formula	symmetry	functional	mean electron effective mass [m_e]	observed
SiO2 (silicon dioxide)	P1	r2SCAN meta-GGA	0.56	SiO2 (amorphous): electron mass = 0.5 m_e (film, tunnelling effective mass, thermally grown thin oxide, Fowler-Nordheim tunnelling)
CsAcZnO3	P21/m	r2SCAN meta-GGA	0.43	-
RbPdVS4	I4/mcm	r2SCAN+rVV10	1.10	-
Cs2V5O13	I4mm	r2SCAN+U	2.60	-
LiMgPdSn-type VCoRuSi	-	HSE06 hybrid DFT	0.52	-
Y2NBr2Cl	C2/m	r2SCAN+rVV10	1.30	-
Sr3CaI8	R-3m	r2SCAN+rVV10	0.67	-
InTeI	P21/c	r2SCAN+rVV10	0.62	-
PbTiWO6	P-31c	r2SCAN meta-GGA	1.50	-
K4Ca(CN2)3	Im-3m	r2SCAN meta-GGA	0.99	-
Cs5IBr4	I4/mmm	r2SCAN+rVV10	0.39	-
Ag2Sc2TiS6	P-31m	r2SCAN meta-GGA	0.80	-
KGaPu2Cl8	P2/m	r2SCAN+rVV10	15.00	-
Na2Sc2USe6	C2/m	r2SCAN+rVV10	12.00	-
NaCa2InF8	Pmmm	r2SCAN meta-GGA	0.77	-
AlSn4Sb5	R3m	r2SCAN+rVV10	0.52	-